Crystal, System, Theory, Remark, net W growth per cycle at 300 °C [atoms/nm²]
"AB-type thermal ALD process for W on W(110) (A = W((CH3)3CN)2(N(CH3)2)2, B = H2O)", "doses: 10 Pa for 2 s then 100 Pa for 10 s, with 5 s purges", a mean-field microkinetic model on optB88-vdW//rev-vdW-DF2 (worse than guessing on published processes), "this model missed its lab check; the model has no sink for the precursor's carbon, so any that stays limits growth; saturation is unsure, as dense layers rebuild the surface; no growth of W, with solid W17O47 favoured; that may be false, as this functional puts deposition too far uphill", 0.00